Within vdW-DF-cx, In2Ga6Te3Se5 in P3m1 is found to have a me* of 0.07 m_0.
ordered Sr₀.₅Ca₀.₅ZrO₃ in No. 123 was studied in PW91, where its me* equals 0.48 m_0.
Pb₂ZrSnO₆ in No. 25 (-1% isotropic strain within the (001) plane) was studied in GGA-PBE, where its me* equals 0.49 m_0.
NaBiSe₂ in No. 160 was studied in GGA-PBEsol, where its me* equals 0.49 m_0.
Within rev-vdW-DF2, ferroelectric orthorhombic HfO₂ (uniaxial [010] strain of +0.8%) is found to have a me* of 2.01 m_0.
Within GGA-PBEsol, LaNbO4 in Cmmm is found to have a me* of 0.77 m_0.
GeSc₂Se₂Te₂ in No. 44 was studied in GGA-PBE, where its me* equals 0.46 m_0.
Within LDA, CdZn3O4 in P-43m (remark: doubtful: the gap is so narrow that the bands may be inverted) is found to have a me* of 0.06 m_0.
BaPbSn₂O₆ in No. 123 (uniaxial [001] strain of +0.5%) was studied in WC, where its me* equals 0.19 m_0.
Within GGA-PBEsol, InGa₂Al₃As₆ in No. 8 is found to have a me* of 0.06 m_0.
Li₃NbS₂Te₂ in No. 35 was studied in GGA-PBEsol (remark: doubtful), where its me* equals 1.73 m_0.
Mg₂TiSiO₆ in No. 8 (using the Mg₂SiGeO₆ cell parameters) was studied in GGA-PBEsol (remark: doubtful), where its me* equals 1.73 m_0.
ordered Mg₀.₂₅Cd₀.₅Zn₀.₂₅Te in No. 8 was studied in GGA-PBE, where its me* equals 0.09 m_0.
Within GGA-PBE, ordered InSe₀.₅S₀.₅ in No. 31 (-0.8% isotropic strain within the (001) plane) is found to have a me* of 0.32 m_0.
Within GGA-PBEsol, InScN2 in P3m1 is found to have a me* of 0.20 m_0.
Within RPBE, Cu₂ScGaO₄ in No. 164 is found to have a me* of 0.45 m_0.
Cd₃Hg₂ZnTe₆ in No. 156 was studied in GGA-PBE, where its me* equals 0.03 m_0.
Li2Si2O5 in Ccc2 (+1% biaxial strain in the (001) plane) was studied in GGA-PBEsol, where its me* equals 0.55 m_0.
Cu₄ScGa₃O₈ in No. 164 was studied in GGA-PBEsol, where its me* equals 0.50 m_0.
Be₂YN₂Cl in No. 187 (+1.6% isotropic strain within the (0001) plane) was studied in LDA, where its me* equals 1.08 m_0.
KAg₂PS₄ in No. 121 was studied in LDA, where its me* equals 0.22 m_0.
InBNP in No. 187 was studied in optB86b-vdW, where its me* equals 0.25 m_0.
Within r²SCAN, ordered HfSn₀.₅Si₀.₅O₄ in No. 119 is found to have a me* of 0.58 m_0.
hexagonal diamond Si in P63/mmc (+4.5% biaxial strain in the (0001) plane) was studied in SCC-DFTB (tight binding), where its me* equals 0.05 m_0. Experiment gives unstrained Si (phase not stated) an electron mass of 0.19 m_e (lowest value of the anisotropic mass).